Calculated properties

the gas-phase dissociation AlCl(NH2) → AlCl + NH2 by CCSD(T)//ωB97X-D3(BJ) (remark: not checked against measurements) => bond dissociation energy at 0 K 2.46 eV
tetragonal AlRe2 in I4/mmm, No. 139, off-center O on the Re site by DFT-PBEsol (remark: not checked against measurements) => formation energy relative to that of O's most stable site (extreme Re-rich limit, where a native defect costs no energy) 1.59 eV, formation energy relative to that of O's most stable site (extreme Al-rich limit, where a native defect costs no energy) 0.67 eV, formation energy relative to that of O's most stable site (chemical potentials midway between their two extremes) 1.13 eV
amorphous SiO2 with 4.1 OH per nm², reaction O-[C4H12NSi]* + AlMe3 → O-AlMe2* + [C4H12NSi]Me (AlMe3 = trimethylaluminium) at a full inhibitor layer of bis(dimethylamino)dimethylsilane (bound by SiMe2(NMe2)2 + H* → SiC4H12N* + C2H7N; 2.1 per nm²), 1.45 nm² cell, gas at 10 Pa by transition-state theory on optB88-vdW//r2SCAN+rVV10 (remark: not checked against measurements; one patch of a glass that a learned potential made; the slab has a lower form; with estimated vibrations) => log10 of the rate constant of the reaction from the adsorbed state in s⁻¹ (250 °C) -5.4
TS1 for Ti–O cleavage by H3PO4 in the TiO2 cluster model Ti(OH)3-OTi(OH)3 in aqueous solution, 3 further explicit waters, etchant at 1 mol/L, a path on which the metal first binds the new group; at this point: Ti-O forms by ωB97M-V/SMD//B3LYP-D4 => Ti-O Wiberg bond order (bond to the leaving group) 0.98, intrinsic atomic orbital charge on the central Ti 1.53 e, intrinsic atomic orbital charge on the leaving O -0.74 e, Ti-O Wiberg bond order (forming bond) 0.07
β-Si3N4(0001) surface terminated with 6.0 NH2 and 6.0 NH per nm², band of the symmetric Si-Cl stretch of Cl bonded to Si (mixed with the skeletal bend at Si bonded to C, two Cl and N; one mode per cell) at the reacting site after the step N-H* + Si(nPr)Cl3 → N-Si(nPr)Cl2* + HCl, slab model with a cell area of 1.5 nm² by r2SCAN+rVV10 (remark: the product may have lower forms; less sure, as it couples to atoms that were held) => share of the named motion in the band 43 %
elementary step *Al(N(CH3)2)I → *Al(N(CH3)2) + *I on the Al termination of Al3Ti(110) by RPBE//rev-vdW-DF2 (remark: this method puts whole depositions too far uphill) => reaction energy (each species adsorbed separately) 0.76 eV
gaseous Ir(allyl)(CO)3, name: (allyl)tricarbonyliridium by ωB97X-D3(BJ) => Hirshfeld charge on the Ir atom 0.07 e, Hirshfeld charge on the allyl ligand -0.05 e, least positive Hirshfeld charge on one carbonyl ligand -0.01 e, most positive Hirshfeld charge on one carbonyl ligand 0.00 e
aqueous cleavage of the Sn-O bond of Sn(OH)3-OIn(OH)2(H2O) (a cluster model of an oxide of In, Ga, Zn or Sn, such as IGZO or ITO) by acid hydrolysis with H3O⁺, 3 further explicit waters, etchant at 1 mol/L by LC-ωPBE-D3(BJ)/SMD//B3LYP-D4 (remark: this method missed its lab check; includes the metal's uptake of water; the metal may hold too few waters; forms with a further bridge, which can be much lower, were left out) => Gibbs energy of the reactant complex relative to the separated reactants (25 °C) -104.9 kJ/mol, Gibbs energy of the product complex relative to the separated reactants (25 °C) -72.3 kJ/mol